{"formula": "SnLaAg", "sg": "P63/mmc", "xc": "r2SCAN meta-GGA", "density [g/cm^3]": 7.432, "⟨dNN⟩ [angstrom]": 2.988, "a [angstrom]": 4.779, "c-axis lattice parameter [angstrom]": 8.256, "Ag-site bond length averaged over the 3 nearest neighbours [angstrom]": 2.759}
{"formula": "RhMo2S2Se4", "sg": "P3m1", "xc": "r²SCAN+rVV10", "density [g/cm^3]": 6.075, "⟨dNN⟩ [angstrom]": 2.472, "a [angstrom]": 3.307, "c-axis lattice parameter [angstrom]": 19.47, "Rh-site bond length averaged over the 6 nearest neighbours [angstrom]": 2.384}